1. NiAgCu2 (P21/m, #11), (010) surface, 5.3 Å thick film: PBEsol (remark: doubtful) density of electronic states g(E) within roughly 0.2 eV on either side of the Fermi level 0.582 states/eV per atom
2. Mo4BCP2 (P-3m1, #164), S_P defect, substitution level 1/8: PBE a-axis length 3.215 angstrom, cell parameter along the c axis 11.50 angstrom, average bond length at the dopant site (6 nearest neighbors) 2.636 angstrom, relative variation of the volume per atom 0.358 %
3. NbWSe4 (P-3m1, #164), Mo_W defect, substitution level 1/6: LDA (remark: doubtful: it includes the strain energy of another functional's geometry) substitution energy -0.50 eV
4. NaLi3H8O4Cl4 (C2/m, #12): PBE (remark: doubtful) directionally averaged hole effective mass (harmonic mean) 1.731 mₑ
5. HfOs2 Laves phase, Ta_Hf defect, substitution level 1/12: r2SCAN density of electronic states g(E) within roughly 0.4 eV on either side of the Fermi level 0.820 states/eV per atom
6. o-HfO2 (Pca21, #29), (100) surface, 5.2 Å thick film: PBEsol calculated smallest direct gap 4.138 eV; vs experiment: bulk HfO2 (phase not stated): smallest direct gap 5.9 eV
7. CaAg (Cmcm, #63), (010) surface, 22.8 Å thick film: PBE WF 2.70 eV
8. monoclinic CrCl3, two-dimensional (2D) nanosheet, 2-layer: rSCAN VBM depth below vacuum 7.36 eV
9. Mn (Fm-3m, #225), (110) surface, 13.5 Å thick film: PET-MAD-S 1.6 (machine-learned potential) surface energy per unit area 3.23 J/m2
10. MgZnHg6SeSTe6 (R3m, #160): MACE-MPA-0 (machine-learned potential) VRH shear modulus G 14.58 GPa, VRH Young's modulus 38.67 GPa, elastic tensor component C11 61.37 GPa, elastic tensor component C12 26.87 GPa, elastic tensor component C13 23.42 GPa, elastic tensor component C33 63.19 GPa
11. Y2ScAlO6 (R3, #146): LDA directionally averaged hole effective mass (harmonic mean) 1.764 mₑ
12. Lu (P63/mmc), (0001) surface, 13.4 Å film: r²SCAN+D3(BJ) WF 3.50 eV; vs experiment: Lu (P63/mmc): work function 3.14 eV (thermionic)
13. BiSbSTe2 (R3m, #160): PBE+D3(BJ) VRH shear modulus G 24.56 GPa, VRH Young's modulus 61.23 GPa, elastic tensor component C11 83.65 GPa, elastic tensor component C12 23.72 GPa
14. InAlNSb (R3m, #160), (11-20) surface, 7.7 Å thick film: PBEsol (remark: doubtful: it includes the strain energy of another functional's geometry) surface energy per unit area 0.32 J/m2
15. Fe3Ni2 (Fmmm, #69): PBEsol ΔH_f 0.02 eV/atom
16. IrPd2NiGe2 (P21/m, #11), (010) surface, 5.7 Å thick film: PBE surface energy per unit area 1.45 J/m2
17. Sn2SiGe3 (P3m1, #156), In_Sn defect (next to 3 Ge and 1 Sn), substitution level 1/12: r2SCAN substitution energy -0.24 eV
18. Mg2AlNbO6 (R3, #146), Si_Al defect, substitution level 1/4: PET-OMat-S (machine-learned potential) substitution energy 1.37 eV
19. MgSnAs2, slab model of the (11-20) surface, ~9 Å thick, indexed on the ordered crystal's axes, outermost As replaced by P: PBE average nearest-neighbor distance 2.552 angstrom, vertical height h between the lowest and highest atoms 7.134 angstrom, nearest-neighbor distance between a substituted site and the rest of the film 2.412 angstrom
20. Sr4As2O (I4/mmm), (100) surface, 12.0 Å film: PBEsol WF 2.84 eV
21. Ta4W2CN5 (Pm, #6), S_N defect (site 5 of 5), substitution level 1/10: revTPSS (remark: doubtful: it includes the strain energy of another functional's geometry) substitution energy 2.71 eV
22. Zr2Ti2CrN5 (Immm, #71), (010) surface, 4.4 Å thick film: r2SCAN calculated electronic band gap 0.00 eV
23. Al2NP (R-3m), (10-10) surface, 3.6 Å film: PBEsol average nearest-neighbor distance 2.049 angstrom, slab thickness d between the centres of the outermost atoms 3.473 angstrom, shortest interatomic contact 1.751 angstrom
24. TaNbN2 (Cm, #8), V_Nb^0 defect (6-fold site), 24-atom supercell: PBE density of electronic states g(E) within roughly 0.4 eV on either side of the Fermi level 0.248 states/eV per atom